Simulation summary

RPBE on rescaled r2SCAN geometries gives cleavage through a sheet of Re on Co sites in the (111) plane of CoSi2 (Fm-3m) (fluorite-type structure, 2.05 Re per nm² or 1 per 4 primitive cells of the plane, neutral cell, cut between atomic planes 1.53 Å apart, with Si outermost on both sides) (remark: not checked against measurements) a rigid ΔW_sep per Re atom (doped minus pure crystal) of -0.37 eV, a critical stress σ_c for rigid cleavage, estimated at the r²SCAN peak-stress opening of 24.4 GPa and a relative change in maximum cleavage stress with respect to the pristine crystal, estimated at the separation where the r²SCAN traction peaks of -2.9 %.